Computed values

Calculations on an O atom (neighbours Ga at 1.93 Å (which has 4 O), Zn at 1.95 Å (5 O), Ga at 1.97 Å (5 O)) in amorphous InGaZnO4 (a-InGaZnO4) (no defects, quench #4, broadening = 1 eV, energy calibrated to expt. ZnO peak) with r2SCAN with half a core hole (remark: such values missed their lab check; a learned potential made the glass) yield an onset energy of the oxygen K-edge NEXAFS spectrum at the 0.25 Mb level of 531.89 eV, an O K-edge XAS intensity-weighted average energy (IWAE, 528–548 eV) of 539.12 eV, an energy of the 1st of 4 peaks in the oxygen K-edge X-ray absorption spectrum of 534.6 eV, a hν at the 2nd of 4 O K-edge absorption maxima of 538.7 eV, an O K-edge absorption peak energy (3rd of 4 peaks) of 541.5 eV and a X-ray absorption peak energy Ep (O K edge, 4th of 4 peaks) of 545.3 eV. Calculations on an O atom (neighbours In at 2.10 Å (which has 4 O), Zn at 2.14 Å (5 O), In at 2.16 Å (5 O), Zn at 2.24 Å (5 O)) in amorphous phase of In-Ga-Zn-O with 5:1:6 cation stoichiometry (no defects, quench #2, broadening = 1 eV, energy calibrated to expt. ZnO peak) with r2SCAN with half a core hole (remark: such values missed their lab check; a learned potential made the glass) yield an onset energy of the oxygen K-edge NEXAFS spectrum at the 0.25 Mb level of 530.95 eV, an O K-edge XAS intensity-weighted average energy (IWAE, 528–548 eV) of 537.99 eV, an energy of the 1st of 3 peaks in the oxygen K-edge X-ray absorption spectrum of 533.5 eV, a hν at the 2nd of 3 O K-edge absorption maxima of 534.6 eV and an O K-edge absorption peak energy (3rd of 3 peaks) of 537.3 eV. Calculations on an O atom (neighbours Zn at 1.92 Å (which has 4 O), Zn at 1.96 Å (4 O), Zn at 1.97 Å (4 O), Zn at 2.03 Å (4 O)) in amorphous phase of In-Ga-Zn-O with 1:1:4 cation stoichiometry (no defects, quench #4, broadening = 1 eV, energy calibrated to expt. ZnO peak) with r2SCAN with half a core hole (remark: such values missed their lab check; a learned potential made the glass) yield an onset energy of the oxygen K-edge NEXAFS spectrum at the 0.25 Mb level of 532.30 eV, an O K-edge XAS intensity-weighted average energy (IWAE, 528–548 eV) of 539.05 eV and an O K-edge XAS peak position (only peak) of 537.0 eV. Calculations on an O atom (of a hydroxyl; neighbours Ga at 1.99 Å (which has 5 O), Ga at 2.00 Å (4 O), In at 2.44 Å (6 O); H at 0.970 Å; 0.97 Å from the defect) at interstitial H (charge +1; as a hydroxyl; nearest metals Ga at 2.5 Å, Ga at 2.6 Å, In at 2.9 Å, In at 3.3 Å and Zn at 3.5 Å) in amorphous phase of In-Ga-Zn-O with 1:3:2 cation stoichiometry (1 eV line broadening, absolute energy scale set by the measured peak of ZnO) with r2SCAN with a full core hole (remark: such values missed their lab check; a learned potential made the glass) yield an onset energy of the oxygen K-edge NEXAFS spectrum at the 0.25 Mb level of 533.82 eV, an O K-edge XAS intensity-weighted average energy (IWAE, 528–548 eV) of 539.38 eV, an energy of the 1st of 2 peaks in the oxygen K-edge X-ray absorption spectrum of 535.8 eV and a hν at the 2nd of 2 O K-edge absorption maxima of 546.1 eV.